Crystal  System  Theory  Remark  ¹⁷O quadrupolar coupling constant C_Q [MHz]
amorphous-phase InGaZnO4  O atom (bonded to 2 In and 1 Ga; 3.03 Å from the defect) at interstitial H (charge +1; as a hydroxyl; nearest metals Zn at 2.3 Å, In at 2.5 Å, In at 2.6 Å, Ga at 2.8 Å and Zn at 3.0 Å)  HSE06 on r2SCAN geometries  such values missed their lab check; a learned potential made the glass  5.27